First-principles data

| Compound | Symmetry | System | Method | Remark | Carbon-13 contact hyperfine coupling [MHz] | Dipolar part of the ¹³C hyperfine interaction, (A∥ − A$_{iso}$)/2 [MHz] | net spin within the atom's Voronoi cell [electrons] |
|---|---|---|---|---|---|---|---|
| 4H-SiC | P63mc | Cl on C's site next to a vacancy of Si, 4H polytype, charge 0, spin 1/2, on the hexagonal site of C and the quasi-cubic site of Si, about C1 symmetry, nucleus: C with 3 Si at 1.83 to 1.84 Å, with the most spin | DD-PBE0 on HSE06 geometries | - | 83.9 | 51.5 | 0.581 |
| C | Fd-3m | O on C's site next to a vacancy of C, charge -1, spin 3/2, about Cs symmetry, nucleus: C with 3 C at 1.48 Å, with the most spin | PBEsol on HSE06 geometries | the ground state is unsure | 45.0 | 23.0 | 0.581 |